Calculated properties

1. orthorhombic Ag7Cd in Fmmm: r²SCAN+SOC volume per atom 17.6 Å³ per atom